Pd₃TiZn₂ in No. 123 was studied in HSE03, where its magnetic moment equals 0.14 μB per atom.
Within hybrid DFT (HSE06), the (110) surface of FePt4 in I4/m (4.3 Å film) is found to have a magnetic moment of 1.10 μB per atom.